Simulation summary

1. aqueous [CoCl2(H2O)4], octahedral, quartet: ωB97M-V/SMD//B3LYP-D4 with no outer waters lowest Wiberg bond order from Co to Cl 0.23, highest Wiberg bond order from Co to Cl 0.27, lowest Wiberg bond order from Co to water 0.14, highest Wiberg bond order from Co to water 0.15
2. aqueous [CoCl5(H2O)]²⁻ ion, octahedral, S = 0: ωB97M-V/SMD//B3LYP-D4 with no outer waters (remark: a closed shell was kept, though an open one is lower; a species may have a lower form) lowest Wiberg bond order from Co to Cl 0.42, highest Wiberg bond order from Co to Cl 0.53, Wiberg bond order from Co to water 0.25
3. monoanion [CoCl4(H2O)2]⁻ in water solution, octahedral, S = 0: ωB97M-V/SMD//B3LYP-D4 with no outer waters (remark: a closed shell was kept, though an open one is lower; a structure keeps a stray imaginary mode) lowest Wiberg bond order from Co to Cl 0.44, highest Wiberg bond order from Co to Cl 0.55, Wiberg bond order from Co to water 0.25